{"formula": "tetragonal Y₂Zn₄ThO₄S₅", "sg": "P4̄m2, tetragonal", "xc": "r2SCAN", "r2SCAN high-frequency relative permittivity": 5.26}